First-principles data

NiPd3Fe2, (100)-cut slab, ~12 Å thick ({112} of the parent tetragonal lattice), outermost Fe replaced by Mn
functional: BLYP
DOS within ~0.2 eV of E_F: 0.787 states/eV per atom
near-E_F spin polarization: -59.05 %
maximum atom-resolved spin moment: 4.029 μB

LiNaCs2Ge2F12 (#5)
functional: DD-r2SCANH
computed bandgap: 12.4 eV

MoV2Nb8 (#12), (100) slab, slab thickness = 22.6 Å
functional: r2SCAN
vacuum work function: 4.0 eV

FeNb2B2 (#127)
functional: PBEsol
DOS within ~0.4 eV of E_F: 0.530 states/eV per atom
near-E_F spin polarization: 37.85 %
maximum atom-resolved spin moment: 1.623 μB